formula	symmetry	case	functional	result
AlCu6Mg	No. 225	-	WC	density of states within about 0.2 eV of the Fermi level 0.300 states/eV per atom
rock-salt TiC	Fm-3m	+1% uniaxial strain along [110]	TPSS	density of states within about 0.2 eV of the Fermi level 0.148 states/eV per atom; energy relative to the unstrained cell 1.002 meV/atom; uniaxial stress, positive in tension 4.208 GPa